We ran BEEF-vdW on rev-vdW-DF2 geometries on an ordered monolayer of the thiol C18H38S (R-SH → RS* + ½ H2, R = octadecyl) on pristine Al(111) (molecules packed at 3.63 per nm², 1 to a cell) (remark: this kind of calculation missed its lab check; such changes were mostly too negative; a thicker slab binds a little more weakly) and found that its work function difference (coated minus uncoated) is -0.79 eV.
We ran BEEF-vdW on rev-vdW-DF2 geometries on an ordered monolayer of the phosphonic acid C11H25O3P (R-PO(OH)2 → RPO3H* + ½ H2, R = undecyl) on bare Ta(110) (4.35 molecules per nm², 1 per cell) (remark: this kind of calculation missed its lab check; such changes were mostly too negative) and found that its work function difference (coated minus uncoated) is -2.41 eV.